First-principles data

crystal & symmetry & functional & remark & result \\
\hline
B1 UAs & - & DFT-r2SCAN & doubtful & isotropic shear modulus μ (Hill approximation) 34.88 GPa; isotropic Young's modulus in the Voigt–Reuss–Hill (VRH) scheme 89.93 GPa; isotropic Poisson ratio (VRH) 0.289 \\
SnSr$_6$SiNF & F$\bar{4}$3m, no. 216 & DFT-HSE06 & - & enthalpy of formation -1.10 eV atom⁻¹ \\